First-principles data

amorphous InGaZnO4, O atom (bonded to 2 In and 1 Ga; 3.09 Å from the defect) at an O vacancy (charge 0; the missing O was bonded to 2 In and 1 Ga; nearest metals In at 1.4 Å, Ga at 1.7 Å, In at 2.2 Å, Ga at 3.7 Å and Ga at 3.7 Å) by r²SCAN (remark: such values missed their lab check; a learned potential made the glass) => ¹⁷O quadrupole coupling C_Q (eQV_zz/h) 5.17 MHz, electric-field-gradient (EFG) asymmetry η 0.38